Calculations on the (010) surface plane of orthorhombic Bi3InTe6 (No. 36) (7.6 Å film) with SCAN+rVV10 yield an ionization energy of 5.29 eV.

Calculations on the (100) surface plane of tetragonal NbPd4 (No. 87) (12.5 Å film) with LDA (remark: doubtful: it includes the strain energy of another functional's geometry) yield a surface energy of 2.49 J m⁻².

Calculations on tetragonal Pb4STeSe2 (No. 123) with HSE06 yield a cell length a of 4.411 Å, a c lattice constant of 12.37 Å, a crystallographic density Dx of 7.912 g cm⁻³, an average distance from each atom to its closest neighbor of 3.026 Å, a Te–neighbour distance averaged over the 6 closest atoms of 3.161 Å and a Se–neighbour distance averaged over the 6 closest atoms of 3.111 Å.

With r2SCAN, we obtain for the (0001) surface of Rh7Pt2 (P-31m) (19.8 Å film) a work function Φ of 5.22 eV.